PBEsol predicts that NbInO4 (Cmmm) ((010) in-plane biaxial strain of +1.2%) has an energy relative to the unstrained cell of 5.613 meV/atom and a mean in-plane stress, positive in tension of 6.264 GPa.

rigid-ion Morse (force field) predicts that Al2O3 (R-3) (uniaxial strain ∥ [0001]: -1%) has an energy relative to the unstrained cell of 0.893 meV/atom and a uniaxial stress, positive in tension of -3.325 GPa.

EAM (force field) gives CuAgCo2 (P2/m) ((001) in-plane biaxial strain of +1.5%) an energy relative to the unstrained cell of 4.329 meV/atom and a mean in-plane stress, positive in tension of 3.425 GPa.

Stillinger-Weber (force field) predicts that ZnHgSeTe (R3m) ((10-10) in-plane biaxial strain of -3%) has an energy relative to the unstrained cell of 14.17 meV/atom and a mean in-plane stress, positive in tension of -2.744 GPa.

SevenNet-l3i5 (machine-learned potential) gives LiZnPS4 (I-4) (-4.5% biaxial strain in the (001) plane) an energy relative to the unstrained cell of 8.069 meV/atom and a mean in-plane stress, positive in tension of -1.287 GPa.

r2SCAN gives Sn6Mn6Hf (P6/mmm) (uniaxial strain ∥ [0001]: +1.5%) (remark: doubtful) an energy relative to the unstrained cell of 1.943 meV/atom and a uniaxial stress, positive in tension of 2.058 GPa.

non-SCC DFTB (tight binding) predicts that SiO2 (Pna2_1) (uniaxial [001] strain of +1.6%, laterally clamped) has an energy relative to the unstrained cell of 0.836 meV/atom and a uniaxial stress, positive in tension of 1.209 GPa.

PBE predicts that Zn5S3SeTe (R3m) ((0001) in-plane biaxial strain of -3.6%, no out-of-plane cell relaxation) has an energy relative to the unstrained cell of 29.41 meV/atom and a mean in-plane stress, positive in tension of -6.025 GPa.

PET-OMAD-S (machine-learned potential) predicts that monoclinic InGaO3 (C2/m) (+1.6% biaxial strain in the (001) plane) has an energy relative to the unstrained cell of 5.101 meV/atom and a mean in-plane stress, positive in tension of 4.061 GPa.

SevenNet-l3i5 (machine-learned potential) predicts that Si4GeC3 (P-43m) (uniaxial strain ∥ [111]: +0.5%) has an energy relative to the unstrained cell of 0.229 meV/atom and a uniaxial stress, positive in tension of 1.151 GPa.

PBEsol predicts that a freestanding sheet of MoTe4Br (uniaxially strained in-plane by +2%, normal to a shortest lattice vector) has an energy relative to the unstrained cell of -0.311 meV/atom and a uniaxial stress, positive in tension of 0.073 N/m.

r2SCAN predicts that GeSi3 (Imm2) (+1.5% biaxial strain in the (010) plane) has an energy relative to the unstrained cell of 6.330 meV/atom and a mean in-plane stress, positive in tension of 3.273 GPa.

r2SCAN predicts that Na4LiBr5 (I4/mmm) (+1% uniaxial strain along [001]) has an energy relative to the unstrained cell of 0.328 meV/atom and a uniaxial stress, positive in tension of 0.411 GPa.

MACE-MPA-0 (machine-learned potential) predicts that Ti3TaSi4 (Pmmm) ((100) in-plane biaxial strain of -1.2%) has an energy relative to the unstrained cell of 2.281 meV/atom and a mean in-plane stress, positive in tension of -2.031 GPa.

PET-OMat-S (machine-learned potential) predicts that C14 Laves phase Fe2Nb (+0.75% shear, axes [0001] and [1-100]) has an energy relative to the unstrained cell of 0.144 meV/atom and a shear stress of 0.459 GPa.

PBEsol gives AlIn3O6 (R3) ((0001) in-plane biaxial strain of +0.8%) an energy relative to the unstrained cell of 1.566 meV/atom and a mean in-plane stress, positive in tension of 2.917 GPa.

PBEsol gives ZnSiN2 (R3m) ((0001) in-plane biaxial strain of +1.2%) an energy relative to the unstrained cell of 3.653 meV/atom and a mean in-plane stress, positive in tension of 4.724 GPa.

PET-OMat-S (machine-learned potential) gives collapsed tetragonal Fe2CaAs2 ((110) in-plane biaxial strain of -2.4%) an energy relative to the unstrained cell of 10.34 meV/atom and a mean in-plane stress, positive in tension of -4.425 GPa.

PBE gives Al4AsP3 (P-43m) ((111) in-plane biaxial strain of -0.75%) an energy relative to the unstrained cell of 1.395 meV/atom and a mean in-plane stress, positive in tension of -1.350 GPa.

PBEsol predicts that Ge3Si (C2/m) ((100) in-plane biaxial strain of +1.6%) has an energy relative to the unstrained cell of 6.080 meV/atom and a mean in-plane stress, positive in tension of 2.695 GPa.

MACE-MPA-0 (machine-learned potential) predicts that VTiHf2O8 (P2) (uniaxial strain ∥ [010]: -1.2%) has an energy relative to the unstrained cell of 0.880 meV/atom and a uniaxial stress, positive in tension of -1.798 GPa.

rev-vdW-DF2 predicts that GeBi4Te7 (P-3m1) (-1.5% uniaxial strain along [0001], other dimensions held) has an energy relative to the unstrained cell of 1.347 meV/atom and a uniaxial stress, positive in tension of -0.668 GPa.

PBEsol predicts that Sn2Zn3Cu (Pmm2) ((100) in-plane biaxial strain of +1.5%) (remark: doubtful) has an energy relative to the unstrained cell of 3.047 meV/atom.

GFN1-xTB (tight binding) predicts that AlGa4N5 (I-4m2) ((100) in-plane biaxial strain of -1.5%) has an energy relative to the unstrained cell of 3.653 meV/atom and a mean in-plane stress, positive in tension of -3.107 GPa.